| formula | system | theory | remark | result |
|---|---|---|---|---|
| isolated slab with 6 metal-atom layers built from bulk ferroelectric Pca21 Hf$_{0.5}$Zr$_{0.5}$O$_2$ in the (111) orientation | P ∥ c, Hf/Zr layer-ordered, 1×2 supercell, passivated by 2 OH⁻ on the +P face and 2 H⁺ on the −P face, 2 La_Hf + 1 V_O per 91 Å², dopants in the central layers | r2SCAN on r2SCAN+rVV10 geometries | not checked against measurements; sensitive to the arrangement of H; its sign can depend on which middle layer the dopants took | change in E$_{vac}$(positive polar face) − E$_{vac}$(negative polar face) due to doping 0.00 eV |
| a free-standing (001) film of 6 cation layers cut from polar orthorhombic (Pca21) Hf0.5Zr0.5O2 | polar axis c, Hf and Zr in alternate planes, 1×2 cell, with 2 × (OH⁻ added on the positive face and H⁺ added on the negative face), doped with 1 Zn for Hf and 1 O vacancy per 53 Å² cell, dopants in the outermost cation layer at the polarization's negative face | PBEsol on r2SCAN+rVV10 geometries | not checked against measurements; includes a lasting rearrangement of the host; sensitive to the arrangement of H | change in E$_{vac}$(positive polar face) − E$_{vac}$(negative polar face) due to doping -0.86 eV |
| a free-standing (-111) film of 6 cation layers cut from monoclinic (P21/c) ZrO2 | with 2 H2O taken up on each face, doped with 1 Si for Zr per 44 Å² cell, dopants in the second cation layer | r2SCAN+rVV10 | not checked against measurements; sensitive to the arrangement of H | doping-induced shift of the dopant-side vacuum level relative to the far-side vacuum level -0.58 eV |
| isolated slab with 6 metal-atom layers built from bulk ferroelectric Pca21 ZrO$_2$ in the (001) orientation | bulk P ∥ c, 1×2 cell, 2 × [OH⁻(ads) on the +P face, H⁺(ads) on the −P face] + 2 Ga_Zr + 1 V_O per 53 Å² cell, central layers doped | LDA on r2SCAN+rVV10 geometries | not checked against measurements; the doped film is only metastable; includes a rearrangement of a face; sensitive to the arrangement of H; its sign can depend on which middle layer the dopants took | change in E$_{vac}$(positive polar face) − E$_{vac}$(negative polar face) due to doping -0.80 eV |
| isolated slab with 6 metal-atom layers built from bulk ferroelectric Pca21 Hf$_{0.5}$Zr$_{0.5}$O$_2$ in the (001) orientation | P ∥ c, Hf/Zr layer-ordered, 1×2 supercell, passivated by 2 OH⁻ on the +P face and 2 H⁺ on the −P face, 1 Ca_Hf + 1 V_O per 53 Å², dopants in the central layers | LDA on r2SCAN+rVV10 geometries | not checked against measurements; includes a rearrangement of a face; sensitive to the arrangement of H; its sign can depend on which middle layer the dopants took | change in E$_{vac}$(positive polar face) − E$_{vac}$(negative polar face) due to doping -0.41 eV |
| free-standing (-111) slab of monoclinic (P21/c) ZrO$_2$ with 6 cation layers | adsorbate 2 H$_2$O on each face, 1 Sr on Zr site(s) and 1 O vacancy per 44 Å² surface cell, dopants in the second cation layer from a face | r2SCAN on r2SCAN+rVV10 geometries | not checked against measurements; sensitive to the arrangement of H | doping-induced shift of the dopant-side vacuum level relative to the far-side vacuum level -0.62 eV |
| a free-standing (-111) film of 6 cation layers cut from monoclinic (P21/c) ZrO2 | with 2 H2O taken up on each face, doped with 2 Gd for Zr and 1 O vacancy per 44 Å² cell, dopants in the outermost cation layer | LDA on r2SCAN+rVV10 geometries | not checked against measurements; sensitive to the arrangement of H | doping-induced shift of the dopant-side vacuum level relative to the far-side vacuum level -1.43 eV |
| isolated slab with 6 metal-atom layers built from bulk ferroelectric Pca21 HfO$_2$ in the (111) orientation | P along c, 1 × (+OH⁻ positive face, +H⁺ negative face), 2 La-for-Hf substitution and 1 V_O per 45 Å² surface cell, dopants in the inner middle layers | r2SCAN on r2SCAN+rVV10 geometries | not checked against measurements; sensitive to the arrangement of H; its sign can depend on which middle layer the dopants took | change in E$_{vac}$(positive polar face) − E$_{vac}$(negative polar face) due to doping -0.03 eV |
| isolated slab with 6 metal-atom layers built from bulk ferroelectric Pca21 ZrO$_2$ in the (111) orientation | polar axis along c, 1×2 supercell (92 Å²) with 2 OH⁻ adsorbed on the positive surface and 2 H⁺ on the negative surface, 2 La substituting for Zr and 1 oxygen vacancy, dopants in the outermost cation layer of the positive polar surface | r2SCAN on r2SCAN+rVV10 geometries | not checked against measurements; sensitive to the arrangement of H | change in E$_{vac}$(positive polar face) − E$_{vac}$(negative polar face) due to doping -0.16 eV |
| a free-standing (001) film of 6 cation layers cut from polar orthorhombic (Pca21) ZrO2 | polar axis c, 1×2 cell, with 2 × (OH⁻ added on the positive face and H⁺ added on the negative face), doped with 2 Sc for Zr and 1 O vacancy per 53 Å² cell, dopants in the outermost cation layer at the polarization's positive face | PBEsol on r2SCAN+rVV10 geometries | not checked against measurements; includes a lasting rearrangement of the host; sensitive to the arrangement of H | change in E$_{vac}$(positive polar face) − E$_{vac}$(negative polar face) due to doping 0.08 eV |
| isolated slab with 6 metal-atom layers built from bulk ferroelectric Pca21 HfO$_2$ in the (111) orientation | P along c, 1 × (+OH⁻ positive face, +H⁺ negative face), 2 Y-for-Hf substitution and 1 V_O per 45 Å² surface cell, dopants in the inner middle layers | LDA on r2SCAN+rVV10 geometries | not checked against measurements; sensitive to the arrangement of H; its sign can depend on which middle layer the dopants took | change in E$_{vac}$(positive polar face) − E$_{vac}$(negative polar face) due to doping 0.04 eV |
| isolated slab with 6 metal-atom layers built from bulk ferroelectric Pca21 ZrO$_2$ in the (001) orientation | P along [001], 1×2 supercell, 2 each of OH⁻ on the (+) polar surface and H⁺ on the (−) polar surface, Zr-site doping with 1 Be plus 1 O vacancy per 53 Å² supercell, Be in cation layer 1 counted from the (−) surface | PBEsol on r2SCAN+rVV10 geometries | not checked against measurements; sensitive to the arrangement of H | change in E$_{vac}$(positive polar face) − E$_{vac}$(negative polar face) due to doping -0.30 eV |
| free-standing (-111) slab of monoclinic (P21/c) HfO$_2$ with 6 cation layers | with 2 H2O taken up on each face, doped with 1 Ti for Hf per 44 Å² cell, dopants in the second cation layer | PBEsol on r2SCAN+rVV10 geometries | not checked against measurements; sensitive to the arrangement of H | doping-induced shift of the dopant-side vacuum level relative to the far-side vacuum level 0.20 eV |
| 7-cation-layer free-standing (0001) slab of hexagonal wurtzite ZnO (P63mc) | 2×2 supercell, 2 × (OH⁻ on the +P face, H⁺ on the −P face), 1 Be_Zn per 36 Å² cell in the outermost +P cation layer | PBEsol on r2SCAN+rVV10 geometries | not checked against measurements; sensitive to the arrangement of H | change in E$_{vac}$(positive polar face) − E$_{vac}$(negative polar face) due to doping 0.88 eV |
| isolated slab with 6 metal-atom layers built from bulk ferroelectric Pca21 Hf$_{0.5}$Zr$_{0.5}$O$_2$ in the (001) orientation | P ∥ c, Hf/Zr layer-ordered, 1×2 supercell, passivated by 2 OH⁻ on the +P face and 2 H⁺ on the −P face, 1 Ba_Hf + 1 V_O per 53 Å², dopants in the central layers | r2SCAN on r2SCAN+rVV10 geometries | not checked against measurements; includes a rearrangement of a face; sensitive to the arrangement of H; its sign can depend on which middle layer the dopants took | change in E$_{vac}$(positive polar face) − E$_{vac}$(negative polar face) due to doping -0.41 eV |
| isolated slab with 6 metal-atom layers built from bulk ferroelectric Pca21 HfO$_2$ in the (111) orientation | polarization along c, 1 OH⁻ added on the face P points toward and 1 H⁺ on the face it points away from, 2 Gd replacing Hf with 1 O vacancy per 45 Å² cell, dopants in the first cation layer of the face P points away from | PBEsol on r2SCAN+rVV10 geometries | not checked against measurements; includes a lasting rearrangement of the host; sensitive to the arrangement of H | change in E$_{vac}$(positive polar face) − E$_{vac}$(negative polar face) due to doping 0.95 eV |
| isolated slab with 6 metal-atom layers built from bulk ferroelectric Pca21 HfO$_2$ in the (111) orientation | polar axis c, with 1 × (OH⁻ added on the positive face and H⁺ added on the negative face), doped with 2 N for O and 1 O vacancy per 45 Å² cell, dopants in the middle layers | r2SCAN on r2SCAN+rVV10 geometries | not checked against measurements; the doped film is only metastable; sensitive to the arrangement of H; its sign can depend on which middle layer the dopants took | change in E$_{vac}$(positive polar face) − E$_{vac}$(negative polar face) due to doping 0.10 eV |